Calculated properties

We ran r2SCAN meta-GGA on the yttrium-hydrogen pair (Y_Hf–H_i) in m-hafnium oxide (ground-state configuration in each charge state) (remark: the pair may not be bound; not checked against measurements) and found that its lowest principal elastic dipole moment at charge -2 and E_F = E_v (positive sign: defect expands the lattice) is 8.3 eV, its second-largest principal value of the elastic dipole tensor P_ij at q = -2 with the Fermi level at the valence band edge (positive sign for expansion) is 12.5 eV and its largest principal value of the elastic dipole tensor in charge state -2 with the Fermi level at the VBM (positive for lattice expansion) is 19.4 eV. We ran rev-vdW-DF2 on atomic I adsorbed on Si-terminated NiSi2(111) precovered with 15.6 Ni per nm² (1.15 nm² cell) (remark: this method missed its lab check on clean surfaces) and found that its adsorption energy ΔE_ads (exothermic negative) is -2.90 eV and its E_ads − E_ads(clean surface), positive if weaker is -0.39 eV. We ran B2GP-PLYP-D3(BJ)//ωB97X-D3(BJ) on gaseous CoEt(CO)4 (name: tetracarbonyl(ethyl)cobalt) (remark: not checked against measurements; the double hybrid and the other functionals disagree; spin-contaminated) and found that its IP_vert is 9.65 eV, its AIE is 9.14 eV and its EA_ad (rearranged anion structure) is -0.50 eV. We ran r2SCAN meta-GGA on a Ga atom (with a share of the trapped electrons; neighbours O at 1.86, 1.87, 2.03 and 2.28 Å; nearest metal Ga at 2.40 Å; 3.0 Å from the defect) at interstitial H (charge -1; as a hydroxyl; nearest metals Ga at 2.3 Å, Ga at 2.3 Å, Ga at 2.4 Å, Ga at 2.5 Å and Ga at 2.9 Å) in non-crystalline Ga2O3 (remark: such values missed their lab check; a learned potential made the glass; metals trap two of the electrons; includes a lasting rearrangement of the glass; the sign means little, as η is near 1) and found that its gallium-71 quadrupolar coupling C_Q is 28.3 MHz and its quadrupolar asymmetry parameter η_Q is 0.87.